Formula	Case	Method	Remark	Result
silicon (110) passivated with hydrogen except at the sites involved	reaction Ge2H5* + H* → GeH2* + GeH4(g) (elimination from an adsorbed fragment; the group's GeH3 leaves with the other site's H, and its Ge atom bonds to that site) at two bonded surface atoms (Ge-Ge2H5 and Ge-H), 1.25 nm² supercell	HSE06-D3(BJ)//r2SCAN+rVV10 with a CCSD(T) cluster correction	not checked against measurements	reaction energy ΔE with the products at infinite separation 1.84 eV; ΔE_rxn to the adsorbed products, prior to product desorption 1.63 eV; ΔE for desorption of the volatile product 0.21 eV
c-[CCH2CHCHCCH2CHCH]* + O* → c-[CCH2CHCHCCHCHCH]* + OH* on Rh(100)	-	RPBE//rev-vdW-DF2	not checked against measurements	reaction energy at infinite separation of the adsorbed species -0.20 eV
reaction HI* → H* + I* on Mo(110) precovered with 1.1 PhMe per nm²	surface cell area 1.75 nm²	optB88-vdW//rev-vdW-DF2	not checked against measurements	reaction energy at infinite separation of the adsorbed species -2.55 eV
bare a-Al2O3	etch step *OH + *OH → *O + H2O(g) (H2O forming from OH and a neighbouring OH; once the site has reacted with 2 HF), at a site with one O that starts bonded to H at 0.97, Al at 1.86 and Al at 1.87 Å, whose 0.97 Å bond breaks, 1.11 nm² cell	RPBE//r2SCAN+rVV10	not checked against measurements; one patch of a glass that a learned potential made; the initial surface may have a lower form	energy of reaction to form the isolated products 1.71 eV; reaction energy to the adsorbed final state, before desorption 1.23 eV